Calculated properties

formula	space group	functional	ΔEf [eV atom⁻¹]
FeB2O4	P-1	r2SCAN+U	-2.33
In3Ag3Zr2	No. 47	r2SCAN	-0.20
MnNaCsS3	No. 63	r2SCAN+rVV10	-1.09
Pd2LaAsP	No. 129	r2SCAN	-1.03
La4CuIn12	Im-3m	r2SCAN	-0.54
Cs3Ge2Br9	No. 156	r2SCAN+rVV10	-1.29
Y2ScIn3Se6	C2/m	r2SCAN+rVV10	-1.45
NdPdCd2	Cmcm	r2SCAN	-0.60
HgKSb	No. 194	r2SCAN+rVV10	-0.45
AlTaB4	No. 71	r2SCAN	-0.37
Zn5Cu6Si	No. 65	r2SCAN	-0.07
Au2Ag2Ca3	No. 65	r2SCAN	-0.51
Au2AgPtSc4	No. 166	r2SCAN	-0.84
Cs2InCrCl6	Fm-3m	r2SCAN+U+rVV10	-1.74
CuBa2F6	No. 64	r2SCAN	-3.43
Ga2Cu5Y	No. 71	r2SCAN	-0.22